According to HISS, C15 HfCr$_{2}$ has a lowest optical phonon at the zone centre (negative if imaginary) of 175.6 cm⁻¹.
At the LDA level, MgCdSTe in Pmm2, #25 ((001) in-plane biaxial strain of -1.5%) shows a calculated band gap of 0.83 eV.
At the HSE06 level, Hg$_{2}$As$_{3}$P in Pc, #7 shows a formation energy of 0.00 eV per atom.
According to LDA, Zn4SSeTe2 in Cm (remark: doubtful: it includes the strain energy of another functional's geometry) has a formation energy of -0.50 eV per atom.
At the mTASK level, AgLiHgSiSe$_{4}$ in I$\bar{4}$, #82 shows a calculated smallest direct gap of 1.714 eV.
According to AM05, Sn2Cd3Se2Te3 in R3m (remark: doubtful: it includes the strain energy of another functional's geometry) has a formation energy of -0.33 eV per atom.
At the HSE06 level, LaAu$_{3}$B in Pm$\bar{3}$m, #221 shows a lowest optical phonon at the zone centre (negative if imaginary) of -109.6 cm⁻¹.
At the GGA-PBEsol level, Ag2ScAlO4 in P-6m2 (2 + 2 superlattice) shows a mean electronic relative permittivity of 6.055, a mean lattice thermal conductivity at 300 K of 17.27 W/(m K), a lattice thermal conductivity across the c axis at 300 K of 16.02 W/(m K), a lattice thermal conductivity along the c axis at 300 K of 19.79 W/(m K), a mean lattice thermal conductivity at 300 K with a single isotope of each element of 17.37 W/(m K) and a long-wavelength refractive index (mean over directions) of 2.461.
At the HLE17 level, ZrTiS$_{6}$ in Pm, #6 (shear strain of +5.4% between the [010] and [001] directions) shows a calculated band gap of 0.98 eV.
According to r²SCAN, MgB2GeO6 in R-3 (remark: without LO-TO splitting) has a highest zone-center phonon frequency of 1237 cm⁻¹.
At the GGA-PBEsol level, TaRuN$_{2}$ in Pmm2, #25 (remark: without LO-TO splitting) shows a highest zone-center phonon frequency of 615 cm⁻¹.
According to GGA-PBEsol, zircon-type LuVO$_{4}$ (P = 6 GPa) has a static dielectric constant of 11.2.